Calculated properties

Calculations on the (100) surface of SrZn2AlSi (I4mm) (8.5 Å film) with HSE12s yield a WF of 3.55 eV.
Calculations on ordered Zr0.5Ti0.5N (C2/m) with PBEsol yield an atomic volume of 10.6 Å^3/atom.